First-principles data

formula & system & method & remark & quadrupolar coupling constant of ⁹¹Zr [MHz] \\
\hline
monoclinic zirconia & Os-for-Zr substitution (Os_Zr), charge +1, spin 3/2, about C1 symmetry, nucleus: Zr with 7 O at 2.04 to 2.25 Å, 3.22 Å from the atom with the most spin & DD-PBE0 on HSE06 geometries & not checked against measurements; the sign means little, as η is near 1 & -18.2 \\